Calculated properties

When W on In's site next to Zn on Ga's site in InGaZnO4 [P2/m] (Ga and Zn ordered in rows, charge 0, spin 1, on the In site with 6 O at a mean 2.19 Å, about Cs symmetry, nucleus: Zn with 4 O at 1.97 to 2.07 Å, part of the defect, 3.62 Å from the atom with the most spin) is calculated with HSE06 (remark: sensitive to the k-mesh), the quadrupole coupling constant of ⁶⁷Zn is 8.34 MHz, the EFG asymmetry (Vxx − Vyy)/Vzz is 0.11, the Voronoi spin population of the atom is 0.002 electrons, the s-orbital spin population in the atom's PAW sphere is 0.001 electrons and the spin-up minus spin-down p occupation in the atom's PAW sphere is 0.001 electrons.
When Cd on Ga's site next to Zn on Ga's site in wurtzite GaN [P63mc] (charge 0, spin 1, about C1 symmetry, nucleus: Zn with 4 N at 2.00 to 2.02 Å, part of the defect, 2.02 Å from the atom with the most spin) is calculated with HSE06, the quadrupole coupling constant of ⁶⁷Zn is 19.6 MHz, the EFG asymmetry (Vxx − Vyy)/Vzz is 0.55, the Voronoi spin population of the atom is 0.030 electrons, the s-orbital spin population in the atom's PAW sphere is -0.009 electrons, the spin-up minus spin-down p occupation in the atom's PAW sphere is 0.007 electrons and the Nd↑ − Nd↓ in the atom's PAW sphere is 0.038 electrons.
We ran PBEsol on HSE06 geometries on Mo on Zn's site in wurtzite ZnO [P63mc] (charge +2, spin 1, about C3v symmetry, nucleus: Zn with 4 O at 1.93 to 2.05 Å, 3.36 Å from the atom with the most spin, mean of 6 alike) and found that its quadrupole coupling constant of ⁶⁷Zn is 19.8 MHz and its Voronoi spin population of the atom is 0.004 electrons.
We ran r²SCAN on HSE06 geometries on Sn on Ga's site next to Zn on Ga's site in β-Ga2O3 [C2/m] (charge +1, spin 1/2, on the Ga site with 4 O at a mean 1.84 Å and the Ga site with 6 O at a mean 2.00 Å, about Cs symmetry, nucleus: Zn with 4 O at 1.87 to 2.02 Å, part of the defect, 2.02 Å from the atom with the most spin) and found that its quadrupole coupling constant of ⁶⁷Zn is 28.3 MHz and its Voronoi spin population of the atom is 0.037 electrons.
When Sn-site Zn next to interstitial H in rutile tin dioxide (charge 0, spin 1/2, about C1 symmetry, nucleus: Zn with 4 O at 1.95 to 2.18 Å, part of the defect, 2.35 Å from the atom with the most spin) is calculated with PBEsol on HSE06 geometries, the quadrupole coupling constant of ⁶⁷Zn is 21.8 MHz and the Voronoi spin population of the atom is -0.003 electrons.